Relaxed structures from a DFT study of Be on Si's site at the perfect 60° dislocation in Si (Fd-3m)

They can include metastable forms and reference structures, such as a clean host or a free molecule. Learned potentials proposed many of the starting structures, and made any amorphous part.

The defect in the dipole's cell (BeSi575, charge -2), relaxed in r2SCAN:
576
Lattice="18.2425 -18.9558 -1.0481 21.6862 18.9558 0.6063 0 0 15.3992" pbc="T T T"
Si 23.827 -0.403 -0.182
Si 25.966 0.445 -0.206
Si 17.629 -2.761 -0.061
Si 19.821 -16.201 0.008
Si 22.106 -15.401 0.021
Si 22.265 -5.922 0.045
Si 15.479 -3.597 0.007
Si 22.111 -3.555 -0.032
Si 24.319 -2.743 -0.028
Si 15.477 -15.436 0.064
Si 15.635 -13.084 0.133
Si 22.274 -13.032 0.07
Si 17.84 -12.251 0.087
Si 24.548 -12.266 0.11
Si 17.891 -9.891 0.106
Si 24.598 -9.87 0.106
Si 20.101 -9.084 0.081
Si 13.501 -6.833 0.144
Si 20.054 -6.72 0.05
Si 26.85 -6.636 0.11
Si 15.642 -5.95 0.086
Si 29.068 -3.286 0.094
Si 11.299 -3.18 0.141
Si 13.54 -9.152 0.174
Si 26.853 -9.064 0.163
Si 29.105 -5.744 0.166
Si 11.341 -9.884 0.342
Si 31.528 -2.645 0.329
Si 10.893 -0.931 0.33
Si 32.222 -0.334 0.435
Si 9.128 -6.143 0.481
Si 38.793 -0.425 0.51
Si 34.497 0.392 0.51
Si 6.913 -6.785 0.603
Si 9.144 -3.857 0.586
Si 34.944 2.728 0.725
Si 4.989 -2.747 0.755
Si 30.794 3.835 0.891
Si 33.023 6.766 0.878
Si 5.434 -0.411 0.967
Si 7.709 0.31 1.038
Si 1.144 0.411 0.973
Si 30.809 6.121 1.001
Si 29.044 0.908 1.14
Si 8.4 2.62 1.132
Si 28.597 9.865 1.14
Si 28.639 3.156 1.337
Si 10.842 3.292 1.341
Si 10.841 5.747 1.295
Si 26.439 6.815 1.338
Si 13.083 9.063 1.311
Si 26.398 9.133 1.308
Si 24.3 13.067 1.349
Si 17.675 5.914 1.433
Si 24.294 5.937 1.398
Si 13.095 6.638 1.361
Si 19.887 6.71 1.433
Si 19.834 9.074 1.401
Si 15.339 9.869 1.373
Si 22.046 9.878 1.377
Si 22.093 12.238 1.394
Si 15.38 12.266 1.361
Si 17.658 13.023 1.411
Si 24.456 15.419 1.417
Si 15.623 2.725 1.495
Si 22.31 2.747 1.544
Si 17.831 3.548 1.516
Si 24.46 3.585 1.477
Si 17.832 15.393 1.459
Si 20.117 16.187 1.476
Si 13.976 -0.457 1.674
Si 20.541 -0.412 1.728
Si 27.181 -0.299 1.748
Si 16.115 0.388 1.662
Si 22.719 0.405 1.733
Si 18.754 -15.4 1.945
Si 18.757 -3.567 1.882
Si 25.549 -3.49 1.936
Si 14.376 -2.808 1.926
Si 20.941 -2.761 1.869
Si 16.517 -16.239 1.967
Si 18.928 -13.039 2.001
Si 21.167 -12.236 1.996
Si 21.222 -9.868 2.006
Si 16.795 -9.099 2.036
Si 23.46 -9.076 2.022
Si 16.74 -6.744 2.012
Si 23.425 -6.695 1.984
Si 18.924 -5.928 1.967
Si 25.661 -5.878 2.016
Si 12.364 -3.908 2.046
Si 27.798 -2.613 1.984
Si 14.574 -12.265 2.066
Si 14.611 -9.927 2.095
Si 27.974 -9.914 2.109
Si 30.221 -6.609 2.125
Si 12.435 -6.19 2.122
Si 32.514 -5.876 2.241
Si 10.236 -9.165 2.305
Si 32.628 -3.487 2.271
Si 34.981 -2.764 2.344
Si 31.168 0.705 2.259
Si 10.23 -6.864 2.366
Si 35.494 -0.432 2.433
Si 8.125 -2.952 2.546
Si 37.765 0.379 2.453
Si 5.864 -5.964 2.551
Si 5.939 -3.637 2.647
Si 33.952 3.609 2.668
Si 10.847 -0.898 2.775
Si 31.748 2.93 2.76
Si 34.054 5.94 2.774
Si 2.188 -0.398 2.897
Si 4.477 0.405 2.936
Si 8.568 -0.67 2.958
Si 4.952 2.743 2.994
Si 29.716 6.824 2.976
Si 29.698 9.127 3.036
Si 7.299 3.467 3.059
Si 7.42 5.859 3.092
Si 27.55 6.043 3.244
Si 9.709 6.604 3.197
Si 11.963 9.911 3.219
Si 25.309 9.934 3.227
Si 12.15 2.626 3.322
Si 14.285 5.878 3.307
Si 16.52 6.695 3.346
Si 23.19 6.73 3.321
Si 16.477 9.076 3.308
Si 23.135 9.084 3.295
Si 18.718 9.861 3.326
Si 18.768 12.231 3.333
Si 25.344 12.261 3.259
Si 21.01 13.029 3.331
Si 25.558 2.794 3.418
Si 14.398 3.495 3.385
Si 21.176 3.558 3.449
Si 27.647 3.717 3.372
Si 21.006 5.917 3.364
Si 21.19 15.39 3.389
Si 23.433 16.219 3.372
Si 12.69 0.306 3.502
Si 18.993 2.749 3.463
Si 17.222 -0.423 3.63
Si 19.386 0.401 3.623
Si 23.929 -0.39 3.682
Si 26.1 0.485 3.681
Si 22.114 -3.55 3.814
Si 17.633 -2.767 3.795
Si 24.332 -2.739 3.836
Si 19.819 -16.198 3.859
Si 15.462 -15.435 3.901
Si 22.102 -15.394 3.87
Si 22.272 -13.028 3.92
Si 17.839 -12.252 3.935
Si 20.102 -9.083 3.93
Si 20.054 -6.717 3.897
Si 15.641 -5.957 3.942
Si 22.268 -5.919 3.897
Si 15.488 -3.602 3.851
Si 11.222 -2.999 3.856
Si 15.629 -13.08 3.972
Si 24.545 -12.263 3.958
Si 17.89 -9.891 3.954
Si 24.594 -9.87 3.956
Si 26.851 -9.069 4.016
Si 13.513 -6.874 4.049
Si 26.84 -6.642 3.97
Si 29.093 -5.757 4.032
Si 29.069 -3.305 3.978
Si 13.543 -9.184 4.053
Si 11.337 -9.908 4.197
Si 31.499 -2.645 4.189
Si 32.05 -0.307 4.207
Si 9.137 -6.098 4.319
Si 34.397 0.405 4.324
Si 6.923 -6.758 4.445
Si 9.136 -3.799 4.41
Si 38.801 -0.431 4.365
Si 5.016 -2.749 4.621
Si 34.919 2.731 4.56
Si 33.013 6.739 4.737
Si 1.13 0.417 4.816
Si 30.801 3.778 4.771
Si 5.536 -0.423 4.858
Si 30.8 6.077 4.864
Si 7.88 0.289 4.975
Si 8.433 2.626 4.993
Si 28.6 9.889 4.985
Si 26.426 6.854 5.134
Si 26.395 9.165 5.129
Si 10.857 3.301 5.2
Si 10.847 5.752 5.15
Si 24.296 5.942 5.24
Si 13.098 6.641 5.211
Si 13.084 9.068 5.166
Si 15.341 9.866 5.226
Si 22.047 9.878 5.229
Si 22.096 12.239 5.247
Si 15.384 12.26 5.224
Si 24.307 13.063 5.21
Si 15.613 2.724 5.343
Si 28.715 2.978 5.329
Si 24.45 3.588 5.33
Si 17.672 5.91 5.286
Si 19.886 6.707 5.286
Si 19.834 9.073 5.253
Si 17.66 13.017 5.263
Si 17.827 15.384 5.312
Si 24.474 15.418 5.28
Si 20.113 16.183 5.322
Si 22.302 2.752 5.386
Si 17.828 3.542 5.367
Si 13.844 -0.502 5.497
Si 16.011 0.376 5.498
Si 20.553 -0.413 5.556
Si 22.717 0.409 5.551
Si 18.762 -3.57 5.732
Si 20.943 -2.761 5.718
Si 27.243 -0.324 5.682
Si 16.502 -16.235 5.811
Si 18.746 -15.404 5.794
Si 21.164 -12.24 5.848
Si 23.421 -6.699 5.838
Si 18.932 -5.93 5.819
Si 12.293 -3.739 5.81
Si 25.543 -3.5 5.8
Si 14.378 -2.811 5.764
Si 18.924 -13.042 5.852
Si 14.592 -12.278 5.923
Si 21.219 -9.87 5.857
Si 16.801 -9.096 5.887
Si 23.458 -9.081 5.875
Si 16.749 -6.741 5.863
Si 12.388 -6.064 5.938
Si 25.656 -5.885 5.88
Si 27.797 -2.642 5.869
Si 14.629 -9.952 5.955
Si 27.974 -9.909 5.964
Si 30.219 -6.601 5.997
Si 10.24 -9.147 6.146
Si 32.512 -5.865 6.094
Si 32.624 -3.472 6.136
Si 10.222 -6.844 6.205
Si 34.977 -2.759 6.191
Si 35.453 -0.42 6.249
Si 31.366 0.648 6.228
Si 37.744 0.383 6.285
Si 5.882 -5.959 6.407
Si 8.187 -2.951 6.42
Si 29.087 0.878 6.416
Si 5.983 -3.629 6.512
Si 33.996 3.618 6.535
Si 31.809 2.931 6.637
Si 34.072 5.945 6.631
Si 2.168 -0.394 6.727
Si 4.438 0.417 6.745
Si 4.951 2.748 6.835
Si 29.708 6.844 6.817
Si 8.769 -0.727 6.916
Si 7.298 3.482 6.9
Si 7.419 5.869 6.939
Si 29.701 9.145 6.877
Si 9.709 6.611 7.047
Si 27.573 3.886 7.139
Si 27.503 6.169 7.061
Si 23.141 9.084 7.146
Si 11.963 9.916 7.074
Si 25.326 9.91 7.087
Si 25.362 12.247 7.115
Si 12.152 2.594 7.181
Si 14.394 3.485 7.237
Si 14.282 5.87 7.158
Si 21.015 5.914 7.215
Si 16.516 6.69 7.197
Si 23.2 6.73 7.172
Si 16.475 9.072 7.161
Si 18.715 9.859 7.177
Si 18.765 12.227 7.187
Si 21.006 13.026 7.18
Si 21.182 15.387 7.235
Si 23.418 16.224 7.211
Si 18.998 2.748 7.313
Si 25.558 2.79 7.254
Si 21.183 3.554 7.303
Si 17.223 -0.419 7.446
Si 12.753 0.279 7.425
Si 23.826 -0.403 7.516
Si 19.4 0.4 7.454
Si 25.966 0.446 7.516
Si 17.629 -2.762 7.639
Si 19.821 -16.201 7.708
Si 22.106 -15.401 7.721
Si 15.479 -3.597 7.706
Si 22.109 -3.555 7.662
Si 24.315 -2.742 7.695
Si 15.476 -15.436 7.765
Si 15.635 -13.085 7.834
Si 22.274 -13.032 7.77
Si 17.84 -12.251 7.788
Si 24.548 -12.266 7.812
Si 17.891 -9.891 7.806
Si 24.597 -9.87 7.81
Si 20.102 -9.084 7.782
Si 13.501 -6.833 7.844
Si 20.054 -6.72 7.751
Si 26.847 -6.636 7.831
Si 15.642 -5.95 7.786
Si 22.266 -5.922 7.752
Si 11.299 -3.179 7.842
Si 13.54 -9.152 7.874
Si 26.852 -9.064 7.872
Si 29.1 -5.743 7.907
Si 29.053 -3.283 7.879
Si 11.341 -9.884 8.041
Si 10.893 -0.931 8.03
Si 31.521 -2.646 8.073
Si 9.128 -6.143 8.181
Si 38.792 -0.426 8.21
Si 32.218 -0.336 8.151
Si 34.494 0.391 8.22
Si 6.913 -6.785 8.303
Si 9.144 -3.857 8.286
Si 34.943 2.727 8.428
Si 4.989 -2.747 8.454
Si 30.792 3.833 8.599
Si 33.023 6.765 8.579
Si 5.434 -0.412 8.667
Si 7.709 0.31 8.737
Si 1.143 0.411 8.671
Si 30.809 6.119 8.702
Si 8.4 2.619 8.832
Si 28.597 9.865 8.841
Si 29.032 0.896 8.868
Si 28.639 3.148 9.041
Si 10.842 3.292 9.041
Si 10.841 5.746 8.996
Si 26.438 6.816 9.039
Si 13.083 9.062 9.018
Si 26.398 9.134 9.008
Si 24.3 13.067 9.048
Si 17.676 5.913 9.134
Si 24.296 5.933 9.097
Si 13.095 6.637 9.058
Si 19.888 6.71 9.132
Si 19.834 9.074 9.101
Si 15.339 9.869 9.075
Si 22.046 9.878 9.076
Si 22.094 12.238 9.094
Si 15.379 12.267 9.082
Si 17.658 13.023 9.112
Si 24.456 15.419 9.116
Si 15.624 2.725 9.195
Si 22.313 2.745 9.243
Si 17.832 3.547 9.216
Si 24.463 3.58 9.178
Si 17.83 15.393 9.163
Si 20.116 16.187 9.17
Si 13.977 -0.457 9.374
Si 20.545 -0.413 9.427
Si 27.174 -0.342 9.447
Si 16.116 0.388 9.362
Si 22.723 0.403 9.436
Si 18.754 -15.4 9.645
Si 18.761 -3.566 9.58
Si 25.579 -3.471 9.634
Si 14.377 -2.808 9.626
Si 20.946 -2.761 9.57
Si 16.519 -16.241 9.668
Si 18.929 -13.039 9.701
Si 21.167 -12.236 9.696
Si 21.224 -9.867 9.706
Si 16.795 -9.098 9.736
Si 23.461 -9.073 9.725
Si 16.741 -6.744 9.712
Si 23.436 -6.691 9.688
Si 18.925 -5.928 9.668
Si 25.667 -5.864 9.737
Si 12.365 -3.908 9.746
Si 14.573 -12.265 9.767
Si 14.612 -9.927 9.795
Si 27.977 -9.915 9.816
Si 12.436 -6.19 9.822
Si 27.82 -2.619 9.81
Si 30.204 -6.607 9.878
Si 32.5 -5.863 9.948
Si 10.236 -9.165 10.005
Si 32.623 -3.47 10.028
Si 34.974 -2.766 10.043
Si 31.164 0.689 9.984
Si 10.23 -6.864 10.066
Si 35.497 -0.435 10.141
Si 8.125 -2.952 10.246
Si 37.764 0.378 10.153
Si 5.864 -5.964 10.251
Si 5.938 -3.637 10.347
Si 33.951 3.607 10.372
Si 10.847 -0.898 10.476
Si 31.749 2.918 10.462
Si 34.054 5.938 10.474
Si 2.188 -0.398 10.596
Si 4.476 0.405 10.635
Si 8.568 -0.67 10.658
Si 4.952 2.742 10.693
Si 29.716 6.823 10.677
Si 29.698 9.127 10.736
Si 7.298 3.466 10.759
Si 7.421 5.857 10.793
Si 27.55 6.042 10.944
Si 9.708 6.605 10.897
Si 11.964 9.918 10.918
Si 25.309 9.935 10.927
Si 12.15 2.625 11.022
Si 14.285 5.878 11.006
Si 16.52 6.695 11.045
Si 23.191 6.727 11.02
Si 16.477 9.076 11.01
Si 23.136 9.082 10.995
Si 18.718 9.862 11.026
Si 18.768 12.231 11.035
Si 25.343 12.261 10.959
Si 21.01 13.029 11.029
Si 25.559 2.783 11.119
Si 14.398 3.496 11.084
Si 21.178 3.557 11.148
Si 27.644 3.716 11.072
Si 21.007 5.916 11.064
Si 21.188 15.391 11.087
Si 23.431 16.219 11.07
Si 12.691 0.306 11.202
Si 18.995 2.748 11.162
Si 17.225 -0.423 11.33
Si 19.389 0.4 11.323
Si 23.938 -0.395 11.382
Si 26.11 0.477 11.383
Si 22.124 -3.547 11.514
Si 17.638 -2.767 11.495
Si 24.343 -2.744 11.536
Si 19.82 -16.198 11.559
Si 15.464 -15.432 11.6
Si 22.102 -15.395 11.57
Si 22.272 -13.029 11.619
Si 17.84 -12.251 11.635
Si 20.103 -9.082 11.629
Si 20.058 -6.716 11.597
Si 15.642 -5.957 11.641
Si 22.271 -5.917 11.598
Si 15.491 -3.601 11.551
Si 11.221 -2.999 11.556
Si 15.631 -13.078 11.671
Si 24.544 -12.263 11.658
Si 17.892 -9.89 11.654
Si 24.599 -9.872 11.657
Si 26.847 -9.057 11.715
Si 13.514 -6.873 11.748
Si 26.888 -6.634 11.67
Si 29.092 -5.632 11.732
Be 29.08 -3.297 11.674
Si 13.543 -9.184 11.753
Si 11.338 -9.909 11.897
Si 31.395 -2.658 11.901
Si 32.073 -0.36 11.91
Si 9.136 -6.098 12.018
Si 34.393 0.41 12.026
Si 6.923 -6.758 12.144
Si 9.136 -3.799 12.11
Si 38.803 -0.432 12.064
Si 5.014 -2.748 12.32
Si 34.927 2.729 12.26
Si 33.013 6.739 12.436
Si 1.131 0.417 12.516
Si 30.801 3.775 12.469
Si 5.535 -0.423 12.557
Si 30.801 6.074 12.563
Si 7.879 0.289 12.675
Si 8.433 2.625 12.693
Si 28.6 9.889 12.684
Si 10.847 5.751 12.85
Si 26.426 6.855 12.833
Si 26.394 9.166 12.828
Si 10.857 3.3 12.899
Si 24.296 5.94 12.941
Si 13.098 6.642 12.911
Si 13.082 9.066 12.865
Si 15.339 9.869 12.925
Si 22.047 9.878 12.928
Si 22.095 12.239 12.946
Si 15.38 12.264 12.922
Si 24.306 13.063 12.909
Si 15.613 2.725 13.043
Si 28.716 2.97 13.024
Si 24.451 3.586 13.028
Si 17.672 5.91 12.985
Si 19.886 6.707 12.985
Si 19.834 9.073 12.953
Si 17.658 13.019 12.962
Si 17.83 15.387 13.01
Si 24.472 15.418 12.98
Si 20.113 16.183 13.021
Si 22.304 2.751 13.086
Si 17.828 3.542 13.066
Si 13.845 -0.503 13.197
Si 16.012 0.377 13.197
Si 22.722 0.407 13.247
Si 20.556 -0.413 13.257
Si 18.766 -3.569 13.433
Si 20.949 -2.762 13.417
Si 27.847 -2.675 13.436
Si 27.241 -0.368 13.384
Si 16.504 -16.236 13.51
Si 18.747 -15.404 13.494
Si 21.164 -12.239 13.547
Si 23.432 -6.696 13.535
Si 18.933 -5.929 13.517
Si 12.293 -3.739 13.509
Si 25.582 -3.481 13.499
Si 14.38 -2.812 13.463
Si 18.925 -13.042 13.551
Si 14.592 -12.278 13.622
Si 21.22 -9.87 13.556
Si 16.801 -9.096 13.587
Si 23.458 -9.078 13.571
Si 16.749 -6.741 13.562
Si 30.209 -6.599 13.641
Si 12.387 -6.064 13.637
Si 25.665 -5.873 13.559
Si 14.63 -9.952 13.654
Si 27.978 -9.908 13.655
Si 10.24 -9.147 13.845
Si 32.502 -5.853 13.784
Si 32.634 -3.456 13.782
Si 10.222 -6.844 13.905
Si 34.978 -2.761 13.892
Si 35.461 -0.423 13.942
Si 31.37 0.641 13.906
Si 37.746 0.382 13.985
Si 5.881 -5.959 14.107
Si 8.186 -2.951 14.119
Si 29.085 0.86 14.091
Si 5.982 -3.629 14.211
Si 33.995 3.618 14.231
Si 31.81 2.922 14.332
Si 34.072 5.944 14.33
Si 2.168 -0.394 14.427
Si 4.438 0.417 14.446
Si 4.951 2.749 14.535
Si 29.708 6.844 14.515
Si 8.769 -0.727 14.615
Si 7.299 3.482 14.599
Si 7.42 5.869 14.637
Si 29.701 9.145 14.576
Si 9.709 6.613 14.745
Si 27.573 3.885 14.832
Si 27.503 6.168 14.759
Si 23.141 9.084 14.846
Si 11.965 9.924 14.771
Si 25.326 9.91 14.787
Si 25.361 12.247 14.814
Si 12.152 2.594 14.88
Si 14.394 3.485 14.937
Si 14.281 5.87 14.858
Si 21.014 5.915 14.915
Si 16.516 6.69 14.896
Si 23.199 6.731 14.87
Si 16.475 9.071 14.857
Si 18.714 9.86 14.876
Si 18.765 12.228 14.883
Si 21.006 13.027 14.88
Si 21.18 15.388 14.935
Si 23.417 16.224 14.913
Si 18.998 2.748 15.012
Si 25.556 2.792 14.958
Si 21.183 3.554 15
Si 17.223 -0.419 15.145
Si 12.753 0.279 15.125
Si 19.4 0.4 15.153
